Simulation summary

reaction Ti(N(CH3)2)2* → Ti(N(CH3)2)* + N(CH3)2* on Si/Ti-terminated Ti5Si3(0001) / RPBE//rev-vdW-DF2 (remark: this method puts whole depositions too far uphill; its magnetic state may differ from rev-vdW-DF2's; the program warned about an electronic state) / energy change of the surface reaction, each species adsorbed on its own 0.17 eV
otherwise hydrogen-terminated 4H-SiC(000-1) surface with steps one bilayer high, reaction CH3* + H* → CH2* + H2(g) (elimination from an adsorbed fragment; the group's H leaves with the other site's H, and its C atom bonds to that site) at an atom of a step's edge and a top atom bonded to it (Si-CH3 and C-H), cell cross-section 2.62 nm² parallel to the surface / RPBE//r²SCAN+rVV10 (remark: not checked against measurements) / energy of reaction to the separated products 2.90 eV / reaction energy, final state = products on the surface before desorption 2.93 eV / E_des (product) -0.03 eV
surface reaction Ti(NH3)F_ads → TiF_ads + NH3_ads at the N/Ti-terminated (100) surface of TiN / harmonic transition-state theory on optB88-vdW//rev-vdW-DF2 (remark: the same calculation in rev-vdW-DF2 missed its lab check on barriers) / log10(k_1/s⁻¹), forward step, T = 200 °C 6.9 / log10(k_1/s⁻¹), forward step, T = 300 °C 8.0 / log10(k_1/s⁻¹), forward step, T = 400 °C 8.7
substitutional Be on the B site (Be_B) in freestanding monolayer h-BN / rev-vdW-DF2 / lowest-energy charge state for a mid-gap Fermi level -1 e
MoOCl2(ads) on Mo(111) / RPBE//rev-vdW-DF2 (remark: the same calculation in rev-vdW-DF2 missed its lab check) / E_ad (negative = bound) -4.98 eV / formation energy relative to Mo(s), HCl(g), H2O(g) and H2(g) -4.40 eV
hydroxylated α-Al2O3(0001), with 15.3 bridging OH per nm², reaction O-H* + AlEt3 → O-AlEt2* + C2H6 (first ligand exchange), 1.37 nm² cell / r²SCAN+rVV10 / Bader atomic charge Q(Al) of the reacting atom in the transition-state structure 2.43 e / Bader atomic charge Q(C) of the reacting atom in the transition-state structure -0.63 e
molybdenum at the coincidence-lattice interface between Ru(0001) and the Si-terminated (111) face of cubic 3C-SiC, energetically preferred site, 0.76 nm² of interface per solute atom, 4:3 surface cells matched at 30°, mismatch strain of 1.4% and 1.4% taken up by SiC / r2SCAN meta-GGA (remark: an idealized interface, with no sites tried inside the SiC) / solute-to-nearest-C distance for the Mo solute 2.57 Å / solute-to-nearest-Ru distance for the Mo solute 2.67 Å / solute-to-nearest-Si distance for the Mo solute 2.81 Å / Q_Bader(Mo solute) 0.83 e / Hirshfeld spin moment of the Mo solute 0.00 μ_B / Voronoi atomic volume of segregated Mo 14.4 Å³
amorphous SiO2 with 4.1 OH per nm², reaction O-H* + O-GaEt2* → (O)2GaEt* + C2H6 (later ligand exchange; following O-H* + GaEt3 → O-GaEt2* + C2H6; the grafted Ga is bonded to one O and one OH of the surface), 1.45 nm² cell / transition-state theory on r²SCAN+rVV10 (remark: this method missed its lab check on barriers; one patch of a glass that a learned potential made) / log10 of the rate coefficient for crossing the barrier, in s⁻¹, at 100 °C -0.1 / log10 of the rate coefficient for crossing the barrier, in s⁻¹, at 200 °C 2.6 / log10 of the rate coefficient for crossing the barrier, in s⁻¹, at 300 °C 4.3 / log10 of the rate coefficient for crossing the barrier, in s⁻¹, at 400 °C 5.5
Si(100)-(2×1):H, one H per surface dimer atom, reaction Si-H* + SiH2(NEt2)2 → Si-SiH2(NEt2)* + HNEt2 (ligand exchange on a hydrogen-ended surface), cell cross-section 1.18 nm² parallel to the surface / rev-vdW-DF2//r²SCAN+rVV10 (remark: not checked against measurements) / adsorption energy before reaction (negative if bound) -0.62 eV / reaction energy after desorption of the gaseous product, relative to the separated reactants 0.07 eV / reaction energy for the lowest-energy site found, between separated reactants and separated products 0.01 eV
clean ruthenium (0001) surface, reaction [C2H5O]* + Hf(NEtMe)4 → NEtMe* + [C2H5O]Hf(NEtMe)3 (Hf(NEtMe)4 = tetrakis(ethylmethylamido)hafnium) at a full inhibitor layer of ethanol (bound by EtOH → C2H5O* + ½ H2; 5.7 per nm²), cell footprint 1.57 nm² / rev-vdW-DF2//r²SCAN+rVV10 (remark: not checked against measurements; an unconfirmed saddle) / transition-state energy relative to the separated reactants 1.84 eV / activation barrier from the adsorbed state 2.45 eV
electron-attachment-induced H2O loss from gas-phase ZrCl4(OH2) giving ZrCl4⁻ / r²SCAN-D4//ωB97X-D3(BJ) (remark: not checked against measurements) / 0 K thermochemical limit for the reaction -0.91 eV
elementary step WHF5* + H* → WF5* + H2* on W(110) / harmonic transition-state theory on optB88-vdW//rev-vdW-DF2 (remark: the same calculation in rev-vdW-DF2 missed its lab check on barriers; only an estimate, as no saddle converged) / base-10 logarithm of the per-site forward rate constant in s⁻¹ at 200 °C and unit coverages 8.1 / base-10 logarithm of the per-site forward rate constant in s⁻¹ at 300 °C and unit coverages 9.2 / base-10 logarithm of the per-site forward rate constant in s⁻¹ at 400 °C and unit coverages 9.9 / common logarithm of the rate constant of the back reaction in s⁻¹ per site, at 300 °C and unit coverages 6.3